We ran HSE06 hybrid DFT on La<sub>2</sub>PbTiO<sub>6</sub> [R-3] and found that its volume is 15 Å³ per atom.